First-principles data

Calculations on Bi at the Se position in 2H-WSe2 (1 out of 16) with DFT-LDA (remark: doubtful: it includes the strain energy of another functional's geometry) yield a substitution energy of 2.5 eV.
With PET-OMat-S (machine-learned potential), we obtain for Ge at the In position (site 2 of 2) in trigonal In2GaP3 (P3m1) (1 out of 8) a substitution energy of 0.6 eV.
Calculations on Co at the Si position (next to 4 Si) in tetragonal ordered Ge0.25Si0.75 (P-4m2) (1 out of 24) with DFT (PBEsol) yield a substitution energy of 1.6 eV.
Calculations on Sb at the Zr position in tetragonal BaZrO3 (I4/mcm) (1 out of 6) with DFT (PBE) yield a substitution energy of 7.1 eV.
Calculations on I at the Se position (site 2 of 3) in trigonal ordered ZnSe0.5Te0.5 (P3m1) (1 out of 9) with DFT (PBE) yield a substitution energy of 1.3 eV.
With PET-OMat-S (machine-learned potential), we obtain for As substituting for Sn in Ag6InSn (P4/mmm) (under +3% of biaxial strain in the (001) plane, 1 in 4) (remark: doubtful: it relaxed to a cell whose proportions differ from the given one's by over 8%) a substitution energy of 0.3 eV.
Calculations on Se at the N position (next to 2 Hf, 2 Ti and 2 Zr) in tetragonal ordered Hf0.5Zr0.25Ti0.25N (I4/mmm) (1 out of 16) with r2SCAN meta-GGA (remark: doubtful: it includes the strain energy of another functional's geometry) yield a substitution energy of 4.5 eV.
With DFT (PBEsol), we obtain for Sc at the Sr position in tetragonal Sr2ZnN2 (I4/mmm) (1 out of 10) (remark: doubtful) a substitution energy of -0.8 eV.
Calculations on Se at the Br position in cubic KBr (Pm-3m) (1 out of 16) with DFT (PBEsol) yield a substitution energy of 3.1 eV.
With MACE-MPA-0 (machine-learned potential), we obtain for Hf at the Ti position (next to 3 S and 3 Se) in hexagonal Ti3SeS2 (P-6m2) (1 out of 12) a substitution energy of 0.1 eV.
With DFT (PBE), we obtain for Al at the Zn position (site 2 of 3) in trigonal ordered Mg0.25Zn0.75O (P3m1) (-2% biaxial strain in the (0001) plane, 1/12 doping) (remark: doubtful: it includes the strain energy of another functional's geometry) a substitution energy of -2.2 eV.
Calculations on C at the N position (next to 3 Al and 3 Y) in trigonal YInAlN3 (P3m1) (1 out of 12) with MACE-MPA-0 (machine-learned potential) yield a substitution energy of 2.9 eV.